Computed values

formula  system  functional  remark  result
low-density non-crystalline InGaZnO4 (mass density 5.24 g/cm³)  Ga atom (bonded to 4 O; 3.13 Å from the defect) at interstitial H (charge -1; as H on metal; nearest metals In at 1.7 Å, Ga at 3.1 Å, Ga at 3.5 Å, Zn at 3.7 Å and Ga at 3.7 Å)  r2SCAN  such values missed their lab check; a learned potential made the glass; usually not the lowest form at this charge  C_Q(⁷¹Ga) 17.1 MHz; quadrupolar asymmetry parameter η_Q 0.33
amorphous SiO2 with 4.1 OH per nm²  MoCl5 adsorbed on a full inhibitor layer of (3-aminopropyl)triethoxysilane (bound by APTES + H* → SiC7H18NO2* + C2H6O; 1.4 per nm²), 1.45 nm² cell  r²SCAN+rVV10  not checked against measurements; one patch of a glass that a learned potential made; the slab has a lower form  energy of molecular adsorption, with negative values meaning bound -0.66 eV